Computed values

Q: What does r2SCAN meta-GGA give for a W atom (bonded to 3 O at 2.07 to 2.29 Å and 6 W at 2.71 to 3.31 Å; bonded to the added O; in the electrode's outer plane) at interstitial O (1.3 Å outside the electrode's outer plane) in a stack of amorphous HfO2 between W(110) electrodes with 6.2 more O per nm² (remark: one small model of the interface; the stack has a lower, rebuilt form; includes a wider rearrangement of the stack)?
A: The Bader charge of W (ground state) is 0.77 e.

Task: estimate the r2SCAN on r2SCAN+rVV10 geometries result for a W atom (in Cl3H3N2W; bonded to N and 3 Cl, and to N of the surface) of the adsorbed product of the step N-WCl4* + N2H4 → N-WCl3(NHNH2)* + HCl (earlier: WCl5 binds at N-H and loses Cl as HCl) on β-Si3N4(0001) with 6.0 NH2 and 6.0 NH per nm² (coverage 0.67 per nm²) (remark: the product may have lower forms).
Answer: Bader charge of W (ground state) 2.24 e, Bader charge of W (with the core hole, counting its charge) 2.02 e, local spin moment of W (ground state) 0.85 μB, local spin moment of W (with the core hole) 0.79 μB and adsorbate's gain of Bader electrons with the core hole (which overstates the charge transfer) 0.47

Task: estimate the r2SCAN on r2SCAN+rVV10 geometries result for a W atom (in Cl3HOW; bonded to O and 3 Cl, and to 3 O of the surface) of the adsorbed product of the step O-WCl4* + H2O → O-WCl3(OH)* + HCl (earlier: WCl5 binds at O-H and loses Cl as HCl) on surface-hydroxylated (0001) α-Al<sub>2</sub>O<sub>3</sub> (areal density of bridging OH = 15.3 nm⁻²) (surface coverage 0.73 nm⁻²) (remark: the product may have lower forms).
Answer: Bader charge of W (ground state) 2.53 e, Bader charge of W (with the core hole, counting its charge) 2.32 e, local spin moment of W (ground state) 0.85 μB, local spin moment of W (with the core hole) 0.76 μB and adsorbate's gain of Bader electrons with the core hole (which overstates the charge transfer) 0.46

Q: What does r2SCAN on r2SCAN+rVV10 geometries give for a surface W atom (bonded to 10 W, and to C and Cu of the adsorbate; level with the adsorbate-free surface's top heavy atom) beside the adsorbed product of the step Cu(acac)2 → Cu(acac)* + acac* on pristine W(110) (surface coverage 0.88 nm⁻²) (remark: the product may have lower forms)?
A: The Bader charge of W (ground state) is 0.25 e and the Bader charge of W (with the core hole, counting its charge) is -0.35 e.